{"formula": "intermediate in the aqueous cleavage of the Si-H bond of SiH2(GeH3)-H (a cluster model of SiGe) by water (helped by NH3)", "case": "3 further explicit waters, etchant at 1 mol/L, associative path; at this point: adduct", "xc": "B3LYP-D4/C-PCM", "internuclear distance of the scissile Si–H bond to the leaving group [Å]": 1.486, "new-bond length d(Si–O) [Å]": 1.835, "entering group–reaction centre–leaving group bond angle [deg]": 89}
{"formula": "first transition state in the aqueous cleavage of the Si-H bond of Si(OSiH3)(SiH3)2-H (a cluster model of silicon's native oxide) by water (helped by NH3)", "case": "3 further explicit waters, etchant at 1 mol/L, associative path; at this point: Si-O forms and H transfer", "xc": "B3LYP-D4/C-PCM", "internuclear distance of the scissile Si–H bond to the leaving group [Å]": 1.477, "modulus of the imaginary frequency ω_i [1/cm]": 910, "length of the forming Si–O bond [Å]": 2.305, "entering group–reaction centre–leaving group angle [deg]": 76}